With HSE03, we obtain for PdGa5 (P-62m) (remark: doubtful) a density of electronic states g(E) within roughly 0.2 eV on either side of the Fermi level of 0.310 states/eV per atom. Calculations on Zr4In2BO (P-3m1) with r2SCAN+rVV10 yield a density of electronic states g(E) within roughly 0.2 eV on either side of the Fermi level of 0.515 states/eV per atom.